Simulation summary

compound, case, theory, remark, result
aqueous cleavage of the Ge-Si bond of Ge(OSiH3)3-SiH3 (a cluster model of SiGe under its native oxide) by F⁻, "3 further explicit waters, etchant at 1 mol/L, an alternative to the lowest path found, associative path", r²SCAN-D4/SMD//B3LYP-D4, "this method missed its lab check; rough, as a constrained structure stands in for a saddle; ωB97M-V's barriers for Ge and SiGe are far above those from measured etch rates", activation free energy at 25 °C (largest rise from the reactants or any earlier minimum) 150.1 kJ mol⁻¹
aqueous-phase Si–N bond rupture by HF at a corner Si(OH)-NH linkage (silicon nitride modelled as a Si4(NH)6 cage with H on its other corners), "3 further explicit waters, etchant at 1 mol/L, associative path", r²SCAN-D4/SMD//B3LYP-D4, this method missed its lab check; ωB97M-V's Si-N barriers are far below those from measured etch rates, activation free energy at 25 °C (largest rise from the reactants or any earlier minimum) 19.8 kJ mol⁻¹; decadic logarithm of the Eyring–Polanyi rate per bond in s⁻¹ at 25 °C with etchant at 1 mol dm⁻³ 9.3
the aqueous cleavage of the Si-O bond of Si(OH)2-O in the ring Si(OH)2O(Si(OH)2O)3 (a cluster model of SiO2) by HF, "3 further explicit waters, etchant at 1 mol/L, associative path", PBE0-D3(BJ)/SMD//B3LYP-D4, this method missed its lab check, activation free energy at 25 °C (largest rise from the reactants or any earlier minimum) 55.2 kJ mol⁻¹; decadic logarithm of the Eyring–Polanyi rate per bond in s⁻¹ at 25 °C with etchant at 1 mol dm⁻³ 3.1
the aqueous oxidation of the Ge-H bond of GeH(SiH3)F-H (a cluster model of SiGe) by H2O2, "3 further explicit waters, etchant at 1 mol/L, multistep oxidation", DLPNO-CCSD(T)/CBS//B3LYP-D4 plus ωB97M-V/SMD solvation, this method missed its lab check; ωB97M-V's barriers for Ge and SiGe are far above those from measured etch rates, activation free energy at 25 °C (largest rise from the reactants or any earlier minimum) 148.2 kJ mol⁻¹; decadic logarithm of the Eyring–Polanyi rate per bond in s⁻¹ at 25 °C with etchant at 1 mol dm⁻³ -13.2
hydrolytic cleavage of the Si-Si bond of Si(SiH3)2(OH)-SiH3 in liquid water (cluster model for Si), "2 further explicit waters, in pure water, direct path with no adduct", ωB97M-V/SMD//B3LYP-D4, this method missed its lab check, activation free energy at 25 °C (largest rise from the reactants or any earlier minimum) 119.4 kJ mol⁻¹; base-10 logarithm of the per-bond Eyring rate (s⁻¹) in neat water at 25 °C -8.1
the aqueous cleavage of the Ge-Ge bond of GeH2(GeH3)-GeH3 (a cluster model of germanium) by H3PO4, "3 further explicit waters, etchant at 1 mol/L, an alternative to the lowest path found, direct path with no adduct", PBE0-D3(BJ)/SMD//B3LYP-D4, this method missed its lab check; ωB97M-V's barriers for Ge and SiGe are far above those from measured etch rates, activation free energy at 25 °C (largest rise from the reactants or any earlier minimum) 168.6 kJ mol⁻¹
Si–O bond cleavage in Si(OSiH3)(OH)2-OSiH3 (SiO2 cluster model) by OH⁻ and N(CH3)4⁺ in aqueous solution, "3 further explicit waters, etchant at 1 mol/L, its parts already together, associative path", PBE0-D3(BJ)/SMD//B3LYP-D4, this method missed its lab check, activation free energy at 25 °C (largest rise from the reactants or any earlier minimum) 63.3 kJ mol⁻¹; log10 of the Eyring rate constant per bond (s⁻¹) at 25 °C and 1 M preassociated etchant 1.7
the aqueous cleavage of the Si-O bond of Si(OSiH3)2F-OSiH3 (a cluster model of SiO2) by H2O2 (keeping its O-O bond), "3 further explicit waters, etchant at 1 mol/L, an alternative to the lowest path found, associative path", PBE0-D3(BJ)/SMD//B3LYP-D4, this method missed its lab check, activation free energy at 25 °C (largest rise from the reactants or any earlier minimum) 90.4 kJ mol⁻¹
the aqueous cleavage of the Ge-Si bond of Ge(OSiH3)2(SiH3)-SiH3 (a cluster model of SiGe under its native oxide) by HF, "3 further explicit waters, etchant at 1 mol/L, associative path", PBE0-D3(BJ)/SMD//B3LYP-D4, this method missed its lab check; ωB97M-V's barriers for Ge and SiGe are far above those from measured etch rates, activation free energy at 25 °C (largest rise from the reactants or any earlier minimum) 154.4 kJ mol⁻¹; decadic logarithm of the Eyring–Polanyi rate per bond in s⁻¹ at 25 °C with etchant at 1 mol dm⁻³ -14.3
aqueous-phase scission of the tantalum–oxygen bond in TaO(OH)2-OTaO(OH)2 (a molecular model for Ta2O5) by H2SO4, "3 further explicit waters, etchant at 1 mol/L, its parts already together, a path on which the metal first binds the new group", r²SCAN-D4/SMD//B3LYP-D4, "this method missed its lab check; the metal has fewer neighbors than in many solids, so may react far more easily than its film; the metal may hold too few waters; ωB97M-V's barriers on metals are below measured ones; forms with a further bridge, which can be much lower, were left out", activation free energy at 25 °C (largest rise from the reactants or any earlier minimum) 55.5 kJ mol⁻¹; log10 of the Eyring rate constant per bond (s⁻¹) at 25 °C and 1 M preassociated etchant 3.1
oxidative attack of H2O2 on the Si–Ge bond of the Si(GeH3)(OH)2–GeH3 cluster model of SiGe in water, "3 further explicit waters, etchant at 1 mol/L, multistep oxidation", r²SCAN-D4/SMD//B3LYP-D4, this method missed its lab check; ωB97M-V's barriers for Ge and SiGe are far above those from measured etch rates, activation free energy at 25 °C (largest rise from the reactants or any earlier minimum) 53.8 kJ mol⁻¹; decadic logarithm of the Eyring–Polanyi rate per bond in s⁻¹ at 25 °C with etchant at 1 mol dm⁻³ 3.4
the aqueous cleavage of the Si-O bond of Si(OSi(OH)3)2(OH)-OSi(OH)3 (a cluster model of SiO2) by HF with H3O⁺, "3 further explicit waters, etchant at 1 mol/L, its parts already together, associative path", ωB97M-V/C-PCM//B3LYP-D4, this method missed its lab check, activation free energy at 25 °C (largest rise from the reactants or any earlier minimum) 69.7 kJ mol⁻¹; log10 of the Eyring rate constant per bond (s⁻¹) at 25 °C and 1 M preassociated etchant 0.6